formula, symmetry, method, Bader charge of B on the site beside 4 As [e], Bader charge of As on the site beside 4 B [e]
BAs, "F-43m, #216", DFT (r2SCAN), 0.21, -0.21